First-principles data

Calculations on the (001) facet of pyrite-type iridium ditelluride (d_slab = 9.8 Å) with PET-MAD-S 1.6 (machine-learned potential) yield a surface energy of 0.32 J/m².
Calculations on the (010) facet of cotunnite-type lead difluoride (d_slab = 9.6 Å) with PET-MAD-S 1.6 (machine-learned potential) yield a surface energy of 0.40 J/m².
With PBEsol, we obtain for the (100) surface of CoCu4 (space group C2/m) (14.6 Å film) a surface energy of 2.09 J/m².
Calculations on the (100) facet of TiNbSi₄ (space group Pmma) (d_slab = 7.1 Å) with PET-MAD-S 1.6 (machine-learned potential) yield a surface energy of 1.80 J/m².
Calculations on the (11-20) facet of LiNbO3-type magnesium metasilicate (d_slab = 9.8 Å) with PBE yield a surface energy of 1.03 J/m².
Calculations on the (11-20) surface of LaYO3 (space group P-3m1) (7.5 Å film) with PBE (remark: doubtful: it includes the strain energy of another functional's geometry) yield a surface energy of 1.01 J/m².
Calculations on the (10-10) surface of HgTe (space group P3221) (13.7 Å film) with PBE yield a surface energy of 0.14 J/m².
Calculations on the (110) facet of GaP (gallium(III) phosphide) (d_slab = 11.7 Å) with WC yield a surface energy of 0.87 J/m². Experimentally, it has a surface energy of 1.9 J/m² (zinc-blende, (110) face).
With r²SCAN, we obtain for the (001) facet of anatase hafnium dioxide (d_slab = 5.3 Å) (remark: doubtful: it includes the strain energy of another functional's geometry) a surface energy of 1.50 J/m².
With SevenNet-0 (machine-learned potential), we obtain for the (10-10) surface of NiAs-type PtBi (space group P63/mmc) (7.6 Å film) a surface energy of 0.44 J/m².
With SevenNet-0 (machine-learned potential), we obtain for the (11-20) surface of w-BN (space group P63mc) (12.7 Å film) a surface energy of 2.41 J/m².
With r²SCAN, we obtain for the (111) surface of CaCl2 (space group Fm-3m) (7.6 Å film) a surface energy of 0.21 J/m².
Calculations on the (110) facet of VNbN₂ (space group Cmc2₁) (d_slab = 7.9 Å) with LDA (remark: doubtful: it includes the strain energy of another functional's geometry) yield a surface energy of 3.45 J/m².
With LDA (VWN), we obtain for the (001) surface of Au (space group Fm-3m) (22.4 Å film) (remark: doubtful: it includes the strain energy of another functional's geometry) a surface energy of 1.40 J/m². Measurements on Au (Fm-3m) find a mean surface energy of 1.41 J/m² (at melting point, in vacuum, zero creep).
Calculations on the (110) surface of half-Heusler NiMnSb (space group F-43m) (8.3 Å film) with PBE yield a surface energy of 1.20 J/m².
Calculations on the (110) facet of β-elemental tin (space group I4₁/amd) (d_slab = 8.2 Å) with LDA (VWN) (remark: doubtful: it includes the strain energy of another functional's geometry) yield a surface energy of 0.74 J/m². Experiment gives Sn (I41/amd) a mean surface energy of 0.69 J/m².
Calculations on the (11-20) facet of NiZnInBi (space group P3m1) (d_slab = 8.6 Å) with PBEsol yield a surface energy of 0.84 J/m².
Calculations on the (110) facet of ThPdSn (space group F-43m) (d_slab = 11.9 Å) with PBEsol yield a surface energy of 1.48 J/m².
Calculations on the (11-20) facet of CdZnS₂ (space group P3m1) (d_slab = 5.9 Å) with SevenNet-0+D3(BJ) (machine-learned potential) yield a surface energy of 0.57 J/m².
Calculations on the (11-20) facet of ScAlN₂ (space group P-6m2) (d_slab = 7.0 Å) with PET-MAD-S 1.6 (machine-learned potential) yield a surface energy of 1.53 J/m².
Calculations on the (110) facet of TiTaGe₂Si₂ (space group F222) (d_slab = 8.4 Å) with r²SCAN (remark: doubtful: it includes the strain energy of another functional's geometry) yield a surface energy of 2.18 J/m².
Calculations on the (10-10) surface of Os (space group P63/mmc) (7.1 Å film) with rev-vdW-DF2 (remark: doubtful: it includes the strain energy of another functional's geometry) yield a surface energy of 3.99 J/m².
Calculations on the (001) facet of CoPdSi₂ (space group P2₁) (d_slab = 9.2 Å) with PET-OMat-S (machine-learned potential) yield a surface energy of 1.11 J/m².
Calculations on the (001) facet of Ni₂GeSi (space group P2₁/m) (d_slab = 11.5 Å) with PBE yield a surface energy of 1.35 J/m².
Calculations on the (11-20) surface of Si2CGe (space group P3m1) (5.3 Å film) with PET-OMat-S (machine-learned potential) yield a surface energy of 1.01 J/m².
With PBEsol, we obtain for the (10-10) facet of CsNiCl3-type caesium cadmium bromide (d_slab = 13.2 Å) a surface energy of 0.08 J/m².
Calculations on the (11-20) facet of RuPdSi₄ (space group R-3m) (d_slab = 4.0 Å) with PBE yield a surface energy of 1.04 J/m².
Calculations on the (111) surface of Al (space group Fm-3m) (6.9 Å film) with PET-OMAD-S (machine-learned potential) yield a surface energy of 0.95 J/m². Experiment gives Al (Fm-3m) a mean surface energy of 0.98 J/m² (crystal-vapor).
Calculations on the (11-20) facet of γ-molybdenum monocarbide (space group P-6m2) (d_slab = 8.7 Å) with PBEsol yield a surface energy of 3.75 J/m².
With PET-OMat-S (machine-learned potential), we obtain for the (010) facet of Fe₃Co (space group Cmmm) (d_slab = 4.0 Å) a surface energy of 2.43 J/m².
With LDA, we obtain for the (100) facet of CaAg (space group Cmcm) (d_slab = 8.1 Å) (remark: doubtful: it includes the strain energy of another functional's geometry) a surface energy of 0.99 J/m².
Calculations on the (001) facet of ZrNi₄As₂ (space group P4₂/mnm) (d_slab = 7.4 Å) with r²SCAN (remark: doubtful: it includes the strain energy of another functional's geometry) yield a surface energy of 1.74 J/m².